Computed values

gaseous Nb(iPr)Cl4⁻, doublet, anion of: tetrachloro(isopropyl)niobium by ωB97X-D3(BJ) => r(Nb-C) (center to ligand) 2.143 Å, shortest center-to-ligand Nb-Cl distance 2.339 Å, largest Nb–Cl separation between centre and ligand 2.423 Å, smallest angle between Nb–C and Nb–Cl bonds at the same Nb atom 89 deg, largest C–Nb–Cl bond angle 120 deg, narrowest Cl–Nb–Cl angle 90 deg
gas-phase protolysis NbH3Cp2 + HCOOH → NbH3(HCOO)Cp + CpH by ωB97X-D3(BJ) => Nb–C interatomic distance for the bond that reacts in the first reactant 2.37 Å, Nb-C Mayer BO (reacting bond, reactant 1) 2.02, Hirshfeld charge of Nb in the first reactant 0.41 e, d(H–O) of the reacting bond in the second reactant 0.97 Å, H-O Mayer BO (reacting bond, reactant 2) 0.95